Nb3Hf3GeSi2 (P-62m) was studied in PET-OMat-S (machine-learned potential), where its C44 equals 81.58 GPa, its Poisson's ratio from the Hill-averaged bulk and shear moduli equals 0.287, its polycrystalline longitudinal sound velocity equals 5.176 km s⁻¹, its aggregate shear-wave velocity VS equals 2.830 km s⁻¹ and its ΘD (elastic) equals 358.4 K. Within PBEsol, Ta2CrMn (Fm-3m) is found to have a C44 of 75.61 GPa, a Poisson's ratio from the Hill-averaged bulk and shear moduli of 0.322, a polycrystalline longitudinal sound velocity of 5.258 km s⁻¹, an aggregate shear-wave velocity VS of 2.695 km s⁻¹ and a ΘD (elastic) of 372.0 K. NbAu2Co (P4/mmm) was studied in PET-OMat-S (machine-learned potential) (remark: doubtful: it relaxed to a cell whose proportions differ from the given one's by over 8%), where its C44 equals 56.19 GPa and its Poisson's ratio from the Hill-averaged bulk and shear moduli equals 0.437. SrAg3 (R-3m) was studied in PET-OMat-S (machine-learned potential), where its C44 equals 12.99 GPa, its Poisson's ratio from the Hill-averaged bulk and shear moduli equals 0.316, its polycrystalline longitudinal sound velocity equals 2.914 km s⁻¹, its aggregate shear-wave velocity VS equals 1.512 km s⁻¹ and its ΘD (elastic) equals 171.0 K. Within PET-OMat-S (machine-learned potential), Y4Zn3Ga (R-3m) is found to have a C44 of 30.68 GPa, a Poisson's ratio from the Hill-averaged bulk and shear moduli of 0.250, a polycrystalline longitudinal sound velocity of 4.302 km s⁻¹, an aggregate shear-wave velocity VS of 2.483 km s⁻¹ and a ΘD (elastic) of 289.0 K. Co7MnNi2 (P3m1) was studied in MACE-MPA-0 (machine-learned potential), where its C44 equals 76.84 GPa, its Poisson's ratio from the Hill-averaged bulk and shear moduli equals 0.293, its polycrystalline longitudinal sound velocity equals 5.894 km s⁻¹, its aggregate shear-wave velocity VS equals 3.188 km s⁻¹ and its ΘD (elastic) equals 478.8 K. CaPd4O8 (R-3m) was studied in PET-OMat-S (machine-learned potential), where its C44 equals 25.29 GPa, its Poisson's ratio from the Hill-averaged bulk and shear moduli equals 0.315, its polycrystalline longitudinal sound velocity equals 4.881 km s⁻¹, its aggregate shear-wave velocity VS equals 2.536 km s⁻¹ and its ΘD (elastic) equals 346.2 K. ordered Ga1.5Al1.5N2Sb (P3m1) was studied in MACE-MPA-0 (machine-learned potential), where its C44 equals 12.83 GPa, its Poisson's ratio from the Hill-averaged bulk and shear moduli equals 0.315, its polycrystalline longitudinal sound velocity equals 4.690 km s⁻¹, its aggregate shear-wave velocity VS equals 2.437 km s⁻¹ and its ΘD (elastic) equals 320.1 K. Within PET-MAD-S 1.6 (machine-learned potential), ordered BaS0.25Se0.75 (R-3m) is found to have a C44 of 30.85 GPa, a Poisson's ratio from the Hill-averaged bulk and shear moduli of 0.247, a polycrystalline longitudinal sound velocity of 3.938 km s⁻¹, an aggregate shear-wave velocity VS of 2.283 km s⁻¹ and a ΘD (elastic) of 229.2 K. Within PET-OMat-S (machine-learned potential), ordered In0.5Ga0.375Al0.125P (P-4m2) is found to have a C44 of 48.73 GPa, a Poisson's ratio from the Hill-averaged bulk and shear moduli of 0.268, a Vickers hardness predicted by an empirical model of 5.645 GPa, a polycrystalline longitudinal sound velocity of 5.324 km s⁻¹, an aggregate shear-wave velocity VS of 2.997 km s⁻¹ and a ΘD (elastic) of 346.5 K. Rb3BiAs6Se12 (P-3) was studied in PET-OMat-S (machine-learned potential), where its C44 equals 5.06 GPa, its Poisson's ratio from the Hill-averaged bulk and shear moduli equals 0.233, its polycrystalline longitudinal sound velocity equals 2.207 km s⁻¹, its aggregate shear-wave velocity VS equals 1.303 km s⁻¹ and its ΘD (elastic) equals 133.8 K. Within MACE-MPA-0 (machine-learned potential), TiSiC2 (P6_3mc) is found to have a C44 of 62.71 GPa, a Poisson's ratio from the Hill-averaged bulk and shear moduli of 0.316, a polycrystalline longitudinal sound velocity of 7.696 km s⁻¹, an aggregate shear-wave velocity VS of 3.993 km s⁻¹ and a ΘD (elastic) of 588.3 K.